DFT results

When a surface Mo atom (bonded to O and 10 Mo, and to 2 C of the adsorbate; 0.9 Å below the adsorbate-free surface's top heavy atom) beside intact adsorbed CoCp(CO)2 on Mo(110), with half a layer of O in threefold hollows (2×1) (coverage 0.89 per nm²) is calculated with r2SCAN on r2SCAN+rVV10 geometries, the Bader charge of Mo (ground state) is 0.84 e and the Bader charge of Mo (with the core hole, counting its charge) is 0.36 e.